First-principles data

tetradymite-type Bi₂Te₂Se (#166), Na_{Bi} defect, 1 in 14 | rVV10 | substitution energy E_sub 0.2 eV
LaIrSiP (#129), Co_{Ir} defect, 1 in 8 | PET-OMat-S (machine-learned potential) | substitution energy E_sub 0.9 eV
Cu₂GeSe₃ (#157), Bi_{Ge} defect, 1 in 6 | r²SCAN+SOC (remark: doubtful: it includes the strain energy of another functional's geometry) | substitution energy E_sub 0.0 eV
Sr₂Ti₂AsSbOF₂ (#107), N_{O} defect, 1 in 4 | r2SCAN | substitution energy E_sub 2.3 eV
Ba3Mg2Cu2Sb4 (P-3m1), Sn substituting for Sb (4-fold site), 1 in 16 | HSE06 (remark: doubtful: it includes the strain energy of another functional's geometry) | substitution energy E_sub 1.8 eV
D019 WIr₃ (#194), Co_{Ir} defect, 1 in 18 | r²SCAN+rVV10 | substitution energy E_sub 0.7 eV
Pb5SnS5Se (P3m1), Ag substituting for Sn, 1 in 4 | SevenNet-0 (machine-learned potential) | substitution energy E_sub 0.7 eV
CaPt₃PdB (#191), In_{Pd} defect, 1 in 6 | PET-OMAD-S (machine-learned potential) | substitution energy E_sub -0.9 eV